Simulation summary

[r2SCAN+U] BCoFeO4 warwickite (Pnma): shear modulus = 66.4 GPa, Young's modulus = 176 GPa, Poisson ratio = 0.32, density = 4.61 g/cm³, hydrostatic bulk modulus = 165 GPa, universal anisotropy index = 0.51
[r2SCAN+U] NaSrFeF6 (P212121): shear modulus = 18.3 GPa, Young's modulus = 47.9 GPa, Poisson ratio = 0.31, density = 3.60 g/cm³, hydrostatic bulk modulus = 41.2 GPa, universal anisotropy index = 0.26
[r²SCAN] Ga3Ge2PtSc3 (P-62m): shear modulus = 44.1 GPa, Young's modulus = 116 GPa, Poisson ratio = 0.32, density = 7.24 g/cm³, hydrostatic bulk modulus = 106 GPa, universal anisotropy index = 1.8
[r²SCAN] Sr3Ni2Zn4 (C2/m): shear modulus = 15.7 GPa, Young's modulus = 41.9 GPa, Poisson ratio = 0.34, density = 5.17 g/cm³, hydrostatic bulk modulus = 42.3 GPa, universal anisotropy index = 0.30
[r2SCAN+U+rVV10] serpentine Ge2H4Ni3O9 (P31m): shear modulus = 27.3 GPa, Young's modulus = 72.4 GPa, Poisson ratio = 0.32, density = 4.25 g/cm³, hydrostatic bulk modulus = 67.4 GPa, universal anisotropy index = 4.9
[r2SCAN+U] FeNaO8S2 (C2/m): shear modulus = 31.8 GPa, Young's modulus = 76.7 GPa, Poisson ratio = 0.21, density = 3.04 g/cm³, hydrostatic bulk modulus = 33.6 GPa, universal anisotropy index = 1.8
[r²SCAN] Pd4Si4Sr3 (Immm): shear modulus = 38.5 GPa, Young's modulus = 100 GPa, Poisson ratio = 0.31, density = 5.77 g/cm³, hydrostatic bulk modulus = 84.6 GPa, universal anisotropy index = 0.12
[r²SCAN] Ag3La2Pd2 (C2/m): shear modulus = 23.1 GPa, Young's modulus = 63.3 GPa, Poisson ratio = 0.37, density = 8.74 g/cm³, hydrostatic bulk modulus = 81.7 GPa, universal anisotropy index = 0.93